## Ca₂InRhO₆ [P2₁/c]
r²SCAN results
square root of the per-axis mean-square displacement (MSD) of Ca at 0 K: 0.049 Å
square root of the per-axis mean-square displacement (MSD) of In at 0 K: 0.033 Å
square root of the per-axis mean-square displacement (MSD) of Rh at 0 K: 0.030 Å
square root of the per-axis mean-square displacement (MSD) of O at 0 K: 0.058 Å

## IrF₄ [Fdd2]
r²SCAN results
√⟨u_a²⟩ of Ir at 298 K: 0.086 Å
√⟨u_b²⟩ of Ir at 298 K: 0.082 Å
Ir c-axis RMS displacement at 298 K: 0.108 Å
√⟨u_a²⟩ of F at 298 K: 0.126 Å
√⟨u_b²⟩ of F at 298 K: 0.122 Å
F c-axis RMS displacement at 298 K: 0.132 Å

## Gd₂GeB₂O₈ [Pbcn]
r²SCAN results
square root of the per-axis mean-square displacement (MSD) of Gd at 0 K: 0.031 Å
square root of the per-axis mean-square displacement (MSD) of Ge at 0 K: 0.034 Å
square root of the per-axis mean-square displacement (MSD) of B at 0 K: 0.049 Å
square root of the per-axis mean-square displacement (MSD) of O at 0 K: 0.053 Å

## Li₃AuS₂ [Ibam]
r²SCAN results
ν of the strongest IR band: 331 cm^-1
IR intensity of the most intense mode: 670 km/mol
total IR intensity: 2272 km/mol
maximum polar LO phonon wavenumber: 428 cm^-1

## CdGa₄As₄S [R3m]
r²SCAN results
high-frequency dielectric constant: 10.3
ionic contribution to the dielectric constant: 2.56
refractive index n: 3.21
n_max − n_min: 0.099
below-gap reflectance: 0.276
electronic polarizability: 41.9 Å³ per formula unit

## Ta₂NiRuSn₂ [I-42d]
HSE06 + SOC results
intrinsic carrier conc. (T = 300 K): 6.4e+13 cm⁻³
intrinsic carrier conc. (T = 600 K): 1.3e+17 cm⁻³
intrinsic carrier conc. (T = 900 K): 2.6e+18 cm⁻³

## Na₃Co(NO₂)₆ [R-3]
r²SCAN+U results
vibrational Helmholtz free energy at 50 K: 96 meV per atom
vibrational Helmholtz free energy at 100 K: 94 meV per atom
vibrational Helmholtz free energy at 200 K: 83 meV per atom
vibrational Helmholtz free energy at 298 K: 66 meV per atom
vibrational Helmholtz free energy at 600 K: -19 meV per atom
vibrational Helmholtz free energy at 1000 K: -182 meV per atom

## anatase HfO2 [I41/amd], electrons
r²SCAN + SOC results
thermopower at 900 K for a doping level of 1e+18 cm⁻³: -603 uV/K
thermopower at 900 K for a doping level of 1e+19 cm⁻³: -406 uV/K
thermopower at 900 K for a doping level of 1e+20 cm⁻³: -215 uV/K
thermopower at 900 K for a doping level of 1e+21 cm⁻³: -69 uV/K